DFT results

compound  space group  system  method  remark  result
Mo  Im-3m  free-standing 2.9 nm thick (110) film, 13 atomic layers, with 7.1 N atoms/nm² adsorbed in an ordered layer on the top face, 300 K, current along [1-1-1], by projection on atomic spheres  r2SCAN  -  fraction of the ballistic conductance carried by layer 6 from the top 7.4 %; fraction of the ballistic conductance carried by layer 7 from the top 7.5 %; fraction of the ballistic conductance carried by layer 8 from the top 7.4 %; fraction of the ballistic conductance carried by layer 9 from the top 7.3 %; fraction of the ballistic conductance carried by layer 10 from the top 7.3 %; fraction of the ballistic conductance carried by layer 11 from the top 7.2 %
cubic cobalt monosilicide (CoSi)  P2₁3, #198  freestanding (110) thin film (t = 1.24 nm), 24-atomic-layer slab, Si-terminated on both sides, each cut 0.58 Å above the next Co/Si layer, transport along [001] at 300 K, projected onto atomic spheres  r2SCAN  magnetic here, unlike the bulk, perhaps spuriously; functionals differ widely on its moments  proportion of the total ballistic conductance G_bal in atomic plane 19 from the top (a plane of silicon) 0.4 %; G_layer/G_total (ballistic, layer 20 from the top, Co/Si) 3.6 %; proportion of the total ballistic conductance G_bal in atomic plane 21 from the top (a plane of cobalt) 3.8 %; proportion of the total ballistic conductance G_bal in atomic plane 22 from the top (a plane of cobalt) 4.0 %; G_layer/G_total (ballistic, layer 23 from the top, Co/Si) 7.3 %; proportion of the total ballistic conductance G_bal in atomic plane 24 from the top (a plane of silicon) 1.6 %
cubic copper (Cu)  Fm3̄m, #225  freestanding (100) thin film (t = 1.07 nm), 6 atomic planes, ordered array of 7.8 F adatoms per nm² on the upper surface, at 300 K, current flow in the [011] direction, resolved by projecting onto atom-centered spheres  r2SCAN  -  fraction of the ballistic conductance carried by layer 6 from the top 15.9 %
hexagonal molybdenum phosphide (MoP)  P6̄m2, #187  freestanding (0001) thin film (t = 1.11 nm), 7-atomic-layer slab, Mo termination on both surfaces, ordered O overlayer adsorbed on the upper one at a coverage of 5.5 atoms/nm², 300 K, current ∥ [112̄0], atomic-sphere projection  r2SCAN  -  proportion of the total ballistic conductance G_bal in atomic plane 6 from the top (a plane of phosphorus) 0.9 %; proportion of the total ballistic conductance G_bal in atomic plane 7 from the top (a plane of molybdenum) 26.9 %
cubic cobalt disilicide (CoSi₂)  Fm3̄m, #225  freestanding (111) thin film (t = 0.61 nm), 6-atomic-layer slab, Si-terminated on both sides, unrelaxed spacing of 0.77 Å to the subsurface Co layer, ordered O adlayer (8.2 atoms/nm²) on the top surface, T = 300 K, transport along [101̄], projected onto atomic spheres  r2SCAN  -  fraction of the ballistic conductance carried by the adsorbed O atoms 5.9 %; proportion of the total ballistic conductance G_bal in atomic plane 1 from the top (a plane of silicon) 4.4 %; proportion of the total ballistic conductance G_bal in atomic plane 2 from the top (a plane of cobalt) 33.6 %; proportion of the total ballistic conductance G_bal in atomic plane 3 from the top (a plane of silicon) 4.7 %; proportion of the total ballistic conductance G_bal in atomic plane 4 from the top (a plane of silicon) 4.0 %; proportion of the total ballistic conductance G_bal in atomic plane 5 from the top (a plane of cobalt) 40.4 %
orthorhombic titanium disilicide (TiSi₂)  Fddd, #70  freestanding (010) thin film (t = 0.62 nm), axes a, b, c in order of increasing length, 9 layers of atoms, two Si-terminated surfaces each truncated 0.72 Å above the next Ti layer, T = 300 K, J ∥ [100], using atomic-sphere projection weights  r2SCAN  -  proportion of the total ballistic conductance G_bal in atomic plane 7 from the top (a plane of silicon) 3.4 %; proportion of the total ballistic conductance G_bal in atomic plane 8 from the top (a plane of titanium) 29.7 %; proportion of the total ballistic conductance G_bal in atomic plane 9 from the top (a plane of silicon) 4.0 %
cubic scandium trialuminide (Al₃Sc)  Pm3̄m, #221  freestanding (100) thin film (t = 0.61 nm), 3-atomic-layer slab, Al termination on both surfaces, ordered H overlayer adsorbed on the upper one at a coverage of 6 atoms/nm², 300 K, current ∥ [010], atomic-sphere projection  r2SCAN  -  fraction of the ballistic conductance carried by the adsorbed H atoms 1.2 %; proportion of the total ballistic conductance G_bal in atomic plane 1 from the top (a plane of aluminum) 22.7 %; G_layer/G_total (ballistic, layer 2 from the top, Al/Sc) 51.3 %; proportion of the total ballistic conductance G_bal in atomic plane 3 from the top (a plane of aluminum) 24.8 %
orthorhombic nickel monosilicide (NiSi)  Pnma, #62  freestanding (010) thin film (t = 2.34 nm), thickness 14 ML, temperature 300 K, current direction [100], resolved by atomic-sphere weights  r2SCAN  -  G_layer/G_total (ballistic, layer 7 from the top, Ni/Si) 7.0 %
cubic nickel monoaluminide (NiAl)  Pm3̄m, #221  freestanding (111) thin film (t = 1.07 nm), 13-atomic-layer slab, Al termination on both surfaces, ordered F overlayer adsorbed on the upper one at a coverage of 7.1 atoms/nm², 300 K, current ∥ [101̄], atomic-sphere projection  r2SCAN  -  proportion of the total ballistic conductance G_bal in atomic plane 6 from the top (a plane of nickel) 16.1 %; proportion of the total ballistic conductance G_bal in atomic plane 7 from the top (a plane of aluminum) 1.5 %; proportion of the total ballistic conductance G_bal in atomic plane 8 from the top (a plane of nickel) 17.4 %; proportion of the total ballistic conductance G_bal in atomic plane 9 from the top (a plane of aluminum) 1.2 %; proportion of the total ballistic conductance G_bal in atomic plane 10 from the top (a plane of nickel) 14.9 %; proportion of the total ballistic conductance G_bal in atomic plane 11 from the top (a plane of aluminum) 1.5 %
tetragonal molybdenum disilicide (MoSi₂)  I4/mmm, #139  freestanding nanowire (growth direction [110], diameter 1.65 nm), periodic Mo₂₄Si₄₈ cell of 72 atoms, current parallel to the wire at 300 K, weighted by atomic-sphere projections  r2SCAN  the k-mesh may miscount a channel  fraction of the ballistic conductance carried by undercoordinated atoms 78.0 %
cubic iridium (Ir)  Fm3̄m, #225  freestanding (100) thin film (t = 0.77 nm), 4 atomic planes, ordered array of 6.7 Cl adatoms per nm² on the upper surface, at 300 K, current flow in the [011] direction, resolved by projecting onto atom-centered spheres  r2SCAN  -  fraction of the ballistic conductance carried by the adsorbed Cl atoms 1.5 %; fraction of the ballistic conductance carried by layer 1 from the top 26.2 %; fraction of the ballistic conductance carried by layer 2 from the top 20.3 %; fraction of the ballistic conductance carried by layer 3 from the top 20.5 %; fraction of the ballistic conductance carried by layer 4 from the top 31.4 %
cubic rhodium (Rh)  Fm3̄m, #225  freestanding (100) thin film (t = 0.76 nm), 4 atomic planes, ordered array of 6.9 O adatoms per nm² on the upper surface, at 300 K, current flow in the [011] direction, resolved by projecting onto atom-centered spheres  r2SCAN  -  fraction of the ballistic conductance carried by the adsorbed O atoms 2.3 %; fraction of the ballistic conductance carried by layer 1 from the top 20.1 %; fraction of the ballistic conductance carried by layer 2 from the top 23.8 %; fraction of the ballistic conductance carried by layer 3 from the top 26.9 %; fraction of the ballistic conductance carried by layer 4 from the top 26.9 %
Os  P63/mmc  free-standing 1.78 nm thick (11-20) film, 13 atomic layers, 300 K, current along [0001], by projection on atomic spheres  r2SCAN  the relaxation wasn't fully converged; magnetic here, unlike the bulk, perhaps spuriously; functionals differ widely on its moments  fraction of the ballistic conductance carried by layer 1 from the top 10.8 %; fraction of the ballistic conductance carried by layer 2 from the top 7.5 %; fraction of the ballistic conductance carried by layer 3 from the top 7.3 %; fraction of the ballistic conductance carried by layer 4 from the top 7.2 %; fraction of the ballistic conductance carried by layer 5 from the top 7.0 %; fraction of the ballistic conductance carried by layer 6 from the top 6.9 %
CuAl2  I4/mcm  free-standing 1.84 nm thick (110) film, 17 atomic layers, both faces Al-terminated and cut 1.35 Å above the next Al layer, with 4.9 N atoms/nm² adsorbed in an ordered layer on the top face, 300 K, current along [001], by projection on atomic spheres  r2SCAN  -  fraction of the ballistic conductance carried by the adsorbed N atoms 3.8 %; proportion of the total ballistic conductance G_bal in atomic plane 1 from the top (a plane of aluminum) 4.6 %; proportion of the total ballistic conductance G_bal in atomic plane 2 from the top (a plane of aluminum) 1.4 %; proportion of the total ballistic conductance G_bal in atomic plane 3 from the top (a plane of copper) 11.8 %; proportion of the total ballistic conductance G_bal in atomic plane 4 from the top (a plane of aluminum) 2.8 %; proportion of the total ballistic conductance G_bal in atomic plane 5 from the top (a plane of aluminum) 5.3 %
tetragonal titanium aluminide (TiAl)  P4/mmm, #123  freestanding (111) thin film (t = 0.69 nm), indices of the four-atom cell, 3 atomic layers, 300 K, current along [1-10], by projection on atomic spheres  r2SCAN  magnetic here, unlike the bulk, perhaps spuriously; functionals differ widely on its moments  G_layer/G_total (ballistic, layer 1 from the top, Al/Ti) 35.0 %; G_layer/G_total (ballistic, layer 2 from the top, Al/Ti) 30.0 %
hexagonal ruthenium (Ru)  P6₃/mmc, #194  freestanding (0001) thin film (t = 1.71 nm), 8 atomic planes, ordered array of 7.9 F adatoms per nm² on the upper surface, at 300 K, current flow in the [112̄0] direction, resolved by projecting onto atom-centered spheres  r2SCAN  -  fraction of the ballistic conductance carried by layer 6 from the top 11.3 %; fraction of the ballistic conductance carried by layer 7 from the top 12.0 %; fraction of the ballistic conductance carried by layer 8 from the top 16.7 %
cubic AlPt  P2₁3, #198  freestanding (110) thin film (t = 1.72 nm), thickness 30 atomic layers, aluminum outermost on each face, cut 0.65 Å above the subsurface Al/Pt layer, 300 K, current flow in the [001] direction, resolved by atomic-sphere projection  r2SCAN  -  proportion of the total ballistic conductance G_bal in atomic plane 13 from the top (a plane of aluminum) 0.4 %; G_layer/G_total (ballistic, layer 14 from the top, Al/Pt) 3.4 %; proportion of the total ballistic conductance G_bal in atomic plane 15 from the top (a plane of platinum) 3.0 %; proportion of the total ballistic conductance G_bal in atomic plane 16 from the top (a plane of platinum) 3.1 %; G_layer/G_total (ballistic, layer 17 from the top, Al/Pt) 3.4 %; proportion of the total ballistic conductance G_bal in atomic plane 18 from the top (a plane of aluminum) 0.4 %
cubic nickel disilicide (NiSi₂)  Fm3̄m, #225  freestanding (111) thin film (t = 4.04 nm), 39-atomic-layer slab, Si-terminated on both sides, unrelaxed spacing of 0.78 Å to the subsurface Ni layer, T = 300 K, transport along [101̄], projected onto atomic spheres  r2SCAN  -  proportion of the total ballistic conductance G_bal in atomic plane 13 from the top (a plane of silicon) 1.4 %; proportion of the total ballistic conductance G_bal in atomic plane 14 from the top (a plane of nickel) 4.7 %; proportion of the total ballistic conductance G_bal in atomic plane 15 from the top (a plane of silicon) 1.3 %; proportion of the total ballistic conductance G_bal in atomic plane 16 from the top (a plane of silicon) 1.4 %; proportion of the total ballistic conductance G_bal in atomic plane 17 from the top (a plane of nickel) 4.9 %; proportion of the total ballistic conductance G_bal in atomic plane 18 from the top (a plane of silicon) 1.4 %
TaN  P-6m2  free-standing 1.78 nm thick (10-10) film, 14 atomic layers, unlike faces with the top one Ta-terminated, 300 K, current along [0001], by projection on atomic spheres  r2SCAN  -  proportion of the total ballistic conductance G_bal in atomic plane 1 from the top (a plane of tantalum) 47.1 %; proportion of the total ballistic conductance G_bal in atomic plane 2 from the top (a plane of nitrogen) 3.7 %; proportion of the total ballistic conductance G_bal in atomic plane 3 from the top (a plane of tantalum) 6.0 %; proportion of the total ballistic conductance G_bal in atomic plane 4 from the top (a plane of nitrogen) 0.8 %; proportion of the total ballistic conductance G_bal in atomic plane 5 from the top (a plane of tantalum) 5.2 %; proportion of the total ballistic conductance G_bal in atomic plane 6 from the top (a plane of nitrogen) 0.6 %
cubic AlIr  Pm3̄m, #221  freestanding nanowire (growth direction [100], diameter 0.83 nm), periodic Al₆Ir₆ cell of 12 atoms, current parallel to the wire at 300 K, weighted by atomic-sphere projections  r2SCAN  -  fraction of the ballistic conductance carried by undercoordinated atoms 84.0 %
cubic ruthenium aluminide (RuAl)  Pm3̄m, #221  freestanding (110) thin film (t = 2.95 nm), 14 atomic planes, ordered array of 7.9 H adatoms per nm² on the upper surface, at 300 K, current flow in the [001] direction, resolved by projecting onto atom-centered spheres  r2SCAN  a slightly lower magnetic state may exist  G_layer/G_total (ballistic, layer 6 from the top, Al/Ru) 7.6 %; G_layer/G_total (ballistic, layer 7 from the top, Al/Ru) 7.3 %; G_layer/G_total (ballistic, layer 8 from the top, Al/Ru) 7.0 %; G_layer/G_total (ballistic, layer 9 from the top, Al/Ru) 7.6 %; G_layer/G_total (ballistic, layer 10 from the top, Al/Ru) 7.4 %; G_layer/G_total (ballistic, layer 11 from the top, Al/Ru) 7.3 %
tetragonal tantalum phosphide (TaP)  I4₁md, #109  freestanding (112) thin film (t = 1.74 nm), 16 atomic planes, asymmetric terminations, upper face ending in Ta, 300 K, conduction in the [11̄0] direction, site-projected within atomic spheres  r2SCAN  magnetic here, unlike the bulk, perhaps spuriously; functionals differ widely on its moments  proportion of the total ballistic conductance G_bal in atomic plane 7 from the top (a plane of tantalum) 5.9 %; proportion of the total ballistic conductance G_bal in atomic plane 8 from the top (a plane of phosphorus) 0.5 %; proportion of the total ballistic conductance G_bal in atomic plane 9 from the top (a plane of tantalum) 5.9 %; proportion of the total ballistic conductance G_bal in atomic plane 10 from the top (a plane of phosphorus) 0.4 %; proportion of the total ballistic conductance G_bal in atomic plane 11 from the top (a plane of tantalum) 6.5 %; proportion of the total ballistic conductance G_bal in atomic plane 12 from the top (a plane of phosphorus) 0.5 %
cubic rhodium aluminide (RhAl)  Pm3̄m, #221  freestanding (110) thin film (t = 0.63 nm), thickness 3 ML, temperature 300 K, current direction [001], resolved by atomic-sphere weights  r2SCAN  -  G_layer/G_total (ballistic, layer 1 from the top, Al/Rh) 37.4 %; G_layer/G_total (ballistic, layer 2 from the top, Al/Rh) 25.2 %
cubic silver (Ag)  Fm3̄m, #225  freestanding nanowire (growth direction [110], diameter 2.04 nm), 55 atoms per unit cell, T = 300 K, transport along the wire axis, projected onto atomic spheres  r2SCAN  the k-mesh may miscount a channel  fraction of the ballistic conductance carried by undercoordinated atoms 41.0 %